## BaGaGeSb3 (P21/m)
PET-OMat-S (machine-learned potential) results
energy of formation: -0.27 eV per atom

## monoclinic HfZr2S2Te3Se (Cm, No. 8)
rVV10 results
energy of formation: -1.17 eV per atom